DFT results

trigonal Sc₃C₂ [P3̄m1, No. 164], nitrogen on the carbon site, substitution level 1/14 by PBEsol -> density of states N(E) averaged over approximately EF ± 0.4 eV 0.476 states/eV per atom
tetragonal Al₈CuCoRu₆ [P4/mmm, No. 123], iron on the cobalt site, substitution level 1/4 by PBEsol -> substitution energy 0.4 eV
trigonal Cu₄AgNi(112̄0) surface [P3̄m1, No. 164], d_slab = 7.8 Å by r2SCAN -> density of states N(E) averaged over approximately EF ± 0.2 eV 0.444 states/eV per atom, near-EF spin polarization -18.03 %
monoclinic Pd₂Pt₈Rh(100) surface [C2/m, No. 12], d_slab = 6.8 Å by r2SCAN -> work function φ 5.0 eV